PBE+D3(BJ) predicts that Zn2PCl (P3m1) has a unit cell dimension a of 3.951 Å, a c lattice constant of 6.511 Å, a mass density of 3.721 g/cm³, an average distance from each atom to its closest neighbor of 2.335 Å, a minimum first-shell distance around P of 2.250 Å and a d_max from P to its first coordination shell of 2.289 Å.

PBE predicts that AlInO3 (R32, No. 155) (remark: doubtful) has a hole effective mass (harmonic mean over directions) of 1.709 m_0.

PBE predicts that ordered GeS0.5Te0.5 (Cm, No. 8) has a computed bandgap of 0.75 eV.

PBEsol gives ScIn2GaO6 (R3, No. 146) (+3% biaxial strain in the (10-10) plane, other dimensions held) an average distance from each atom to its closest neighbor of 2.077 Å, a minimum first-shell distance around Ga of 1.989 Å and a d_max from Ga to its first coordination shell of 2.162 Å.

LDA gives Cs2AgTiF6 (Fm-3m) (at 3 GPa) a net magnetization of 0.10 μB/atom.

r2SCAN gives Ta3Ir3Ge2Si (P-6) a density of states at the Fermi level of 0.770 states/eV per atom.

PBEsol gives an ultrathin sheet of BaSb2Te4 a VBM depth below vacuum of 5.35 eV.

SevenNet-0 (machine-learned potential) predicts that Pb2OTe (R-3m) (remark: without LO-TO splitting) has a highest phonon wavenumber at q = 0 (without LO–TO splitting) of 173 1/cm.

LDA gives ordered Ge0.25Si0.75O2 (C2, No. 5) (-0.8% uniaxial strain along [100]) a hole effective mass (harmonic mean over directions) of 2.401 m_0.

MACE-MPA-0 (machine-learned potential) predicts that CuPt-ordered Ga2PAs (R3m) (-1.5% uniaxial strain along [0001]) has a lowest optical-branch frequency at the BZ center (negative for an imaginary mode) of 74.14 1/cm.

GLLB-SC predicts that HCdOCl (P63mc, No. 186) (+2.4% uniaxial strain along [11-20], other dimensions held) has a computed bandgap of 4.72 eV.

MACE-MPA-0 (machine-learned potential) gives InGa2As3 (Imm2, No. 44) (-0.5% biaxial strain in the (010) plane) a total energy per atom referenced to zero strain of 0.450 meV atom⁻¹ and a mean in-plane normal stress in the tension-positive convention of -0.563 GPa.